Computed values

1. low-density non-crystalline InGaZnO4 (mass density 4.75 g/cm³), In atom (neighbours O at 2.01, 2.02, 2.16 and 2.63 Å; nearest metal Ga at 2.81 Å; 2.08 Å from the defect) at an O vacancy (charge +1; the missing O was bonded to 2 In and 1 Ga; nearest metals Ga at 1.8 Å, In at 2.1 Å, Zn at 3.3 Å, In at 3.5 Å and In at 3.7 Å): LAK on r2SCAN geometries (remark: not checked against measurements; a learned potential made the glass; the isotropic part lacks core polarization; this form is never the stable one in HSE06) isotropic hyperfine interaction with the indium-115 nucleus 1250 MHz, smallest-magnitude principal value of the ¹¹⁵In hyperfine tensor 1178 MHz, middle eigenvalue of the In-115 hyperfine matrix (ordered by magnitude) 1182 MHz, largest-magnitude principal value of the ¹¹⁵In hyperfine tensor 1391 MHz